HSE06@PBE predicts that an ultrathin sheet of rhombohedral Bi2SeTe2 (#160) (1-layer) has a theoretical lowest direct bandgap of 1.904 eV. In experiments on bulk Bi2SeTe2 (R-3m), the band gap is 0.3 eV.
MACE-MPA-0 (machine-learned potential) predicts that tetragonal La4PbSn2 (#122) has a formation enthalpy of -0.74 eV per atom.